Simulation summary

CHCCCHCC(ads) → CCCHCC(ads) + CH(ads) on Ru(10-11) by optB88-vdW//rev-vdW-DF2 (remark: not checked against measurements) -> ΔE_rxn (species adsorbed separately) -0.41 eV
adsorbate-free W(110) against non-crystalline Si3N4 with 4.3 NH2 and 4.3 NH per square nanometre, initial uptake of WCl5 after the inhibitor bis(dimethylamino)dimethylsilane (100 Pa; a full layer wherever it stays), precursor supplied at 10 Pa by transition-state theory on r2SCAN+rVV10 (no better than guessing on published processes) (remark: this method missed its lab check on sticking probabilities; first steps on ideal surfaces, not a film's selectivity; one patch of a glass that a learned potential made; the slab has a lower form; this approach missed its lab check on selectivity; uptake on W(110) is rough) -> decadic logarithm of the uptake rate ratio r(W(110))/r(Si3N4) at 250 °C 0.0, decadic logarithm of the uptake rate ratio r(W(110))/r(Si3N4) at 400 °C 0.0